Within r2SCAN meta-GGA, diffusion of Co along the (112̄3)[11̄00] symmetric tilt GB in hcp Ru (remark: this method missed its lab check) is found to have a segregation energy from its most stable site in bulk Ru (negative if bound) of -0.38 eV.